W2MoS3Se3 (Cm, no. 8) by r2SCAN+rVV10 (remark: doubtful: it includes the strain energy of another functional's geometry) → formation energy -0.82 eV/atom
Mo2S3Se (Cm, no. 8), two-dimensional (2D) nanosheet, 1-layer slab by PBE+D3(BJ) → formation energy -0.84 eV/atom